With LAK with a full core hole on r2SCAN geometries, we obtain for an O atom (neighbours Ga at 1.96 Å (which has 5 O), Zn at 2.09 Å (6 O), In at 2.19 Å (6 O), In at 2.23 Å (6 O)) in melt-quenched amorphous InGaZnO₄ (quench rate 270 K/ps) (defect-free, quenched sample 7, 1 eV broadening, energy scale calibrated to ZnO's measured peak) (remark: such values missed their lab check; a learned potential made the glass) a rising-edge energy at 0.25 Mb in the O K-edge absorption spectrum of 531.84 eV, an intensity-weighted mean energy of the O K-edge absorption (528–548 eV) of 538.42 eV, a 1st peak energy in O K-XANES (of 4 peaks) of 533.8 eV, an E_peak (O K-edge XAS, 2nd of 4 peaks) of 537.6 eV, a position of the 3rd of 4 oxygen K-edge X-ray absorption peaks of 540.4 eV and a location of the 4th of 4 maxima in the O K-edge absorption cross-section of 547.0 eV.